Calculated properties

| Formula | Symmetry | System | Method | Remark | Result |
|---|---|---|---|---|---|
| LaLi$_2$NaP$_2$ | P$\bar{3}$m1 | (11$\bar{2}$0) surface plane, 4.3 Å film | MS0 | doubtful: it includes the strain energy of another functional's geometry | surface energy 0.7 J/m² |
| ordered Hf$_{0.5}$Zr$_{0.5}$NbSn | I4mm | (100) surface plane, 6.0 Å film | r2SCAN | - | work function 4.2 eV |
| AgAuSb | F$\bar{4}$3m | neutral $\mathrm{C_{i}}$, 24-atom cell | r2SCAN | - | density of states within about 0.4 eV of the Fermi level 0.350 states/eV per atom |
| ordered SrSnSe$_{0.5}$S$_{1.5}$ | Cm | - | MN15 | doubtful: it includes the strain energy of another functional's geometry | energy of mixing from SrSnS2 and SrSnSe2 in the Cm structure -9.676 meV/atom |
| Y$_2$SSe$_2$ | Cmcm | neutral $\mathrm{V_{Y}}$ (6-fold site), 30-atom cell | optPBE-vdW | doubtful | net spin moment of the cell 0.106 μB; largest spin moment on one atom 0.013 μB |
| TiZr$_2$Se$_3$Te$_3$ | P3m1 | $\mathrm{P_{Se}}$ (site 3 of 3), 1 in 12 | r2SCAN | doubtful: it includes the strain energy of another functional's geometry | substitution energy 1.9 eV |
| BiInCuCo | Pmc2$_1$ | (010) surface plane, 11.0 Å film | PET-OMat-S (machine-learned potential) | - | surface energy 0.5 J/m² |
| ordered Sr$_{0.7}$Ca$_{0.3}$ | P$\bar{1}$ | (100) surface plane, 11.1 Å film | PBEsol | doubtful | density of states within about 0.2 eV of the Fermi level 1.375 states/eV per atom |